Computed values

DFT-PBEsol gives a neutral Ni-on-Pt antisite in Fe2PtPdNi8 [P4/mmm] (48-atom cell) an average DOS within approximately ±0.4 eV of the Fermi level of 1.051 states/eV per atom, a degree of spin polarisation around E_F of -47.11 %, a net spin magnetisation per cell of 44.92 μ_B and a maximum local spin moment of 2.884 μ_B.

DFT-PBEsol predicts that Ca3PClIBr [Pmmm, No. 47] has a conduction-band effective mass of 0.33 mₑ.

DFT-r2SCAN gives Ag2HgGeS2Se2 [Fmm2, No. 42] a lattice parameter along the a axis of 8.065 angstrom, a lattice constant b of 8.300 angstrom and a c of 11.87 angstrom.

OFR2 predicts that NbPtPd4 [Cmmm, No. 65] (remark: doubtful: it includes the strain energy of another functional's geometry) has a formation energy per atom of -0.41 eV/atom.

PET-OMAD-S (machine-learned potential) gives Pb substituting for Hf in Hf2GaN [R-3m] (1 in 14) a substitutional energy of 2.95 eV.

DFT-r2SCAN predicts that a Bi atom occupying a Ti lattice site (Bi_Ti) in ilmenite NiTiO3 [R-3, No. 148] (x_Bi = 12.5%) (remark: not the ground state) has a net spin magnetisation per cell of 15 μ_B and a maximum local spin moment of 1.623 μ_B.

HSE06+D3 predicts that a two-dimensional structure of Bi2Te3 [R3m, No. 160] (2-layer) has a computed minimum vertical band gap of 1.038 eV and a hole conductivity effective mass (directional harmonic mean) of 0.559 mₑ. Experimentally, bulk Bi2Te3 (R-3m) has a smallest direct gap of 0.18 eV.

r2SCAN+D4 gives the (100) surface of GaAl4As5 [I-4m2] (8.0 Å film) an electron affinity of 4.10 eV.

DFT (LDA) predicts that SnS(110) surface [I4/m, No. 87] (film 11.8 angstroms in thickness) has an electron affinity of 4.22 eV. In experiments on SnS (Pnma), the electron affinity is 3.65 eV (single crystal, 300 K, XPS and IPES).

DFT-r2SCAN gives a Ta atom occupying a Ti lattice site (Ta_Ti) in CaTi2O4 [Cmcm, No. 63] (1 in every 12 substituted) a lattice parameter along the a axis of 3.093 angstrom, a lattice constant b of 9.712 angstrom, a c of 10.05 angstrom, an average distance from the dopant site to its 6 nearest neighbors of 2.072 angstrom and a relative change in mean atomic volume of 0.995 %.

DFT-PBEsol predicts that a neutral C vacancy (V_C) in Cr2ZnC [P63/mmc, No. 194] (32-atom cell, μ_i = μ_i(pure element)) (remark: doubtful) has a formation energy of 1.02 eV.

TASK gives RhIn4(001) surface [P4/mmm, No. 123] (film 17.9 angstroms in thickness) (remark: doubtful) a work function Φ of 3.70 eV.